First-principles data

amorphous InGaZnO4 (cooled at 3 K/ps), Zn atom (bonded to 4 O; 2.61 Å from the defect) at interstitial H (charge +1; as a hydroxyl; nearest metals In at 2.6 Å, Zn at 2.6 Å, In at 2.6 Å, Ga at 2.7 Å and Zn at 2.9 Å) / DFT-r2SCAN (remark: not checked against measurements; a learned potential made the glass; includes a lasting rearrangement of the glass; without the cell's charged background, about 0.2 eV higher per unit of positive charge; with the core hole its sign may differ) / Zn 1s binding energy shift without final-state effects, relative to the Zn average in the defect-free film -0.09 eV / change in the atom's initial-state Zn 1s binding energy on introducing the defect -0.02 eV
substitutional F on the O site in amorphous In-Zn-O (In:Zn = 5:1), at the oxygen site whose three bonds to indium measured 2.06, 2.13 and 2.24 Å before defect formation / DD-PBE0 (remark: a learned potential made the glass; not checked against measurements; one site in one model) / ΔE for filling V_O with ½F₂ (q = 0 → +1, E_F = E_CBM, negative if favorable) -4.62 eV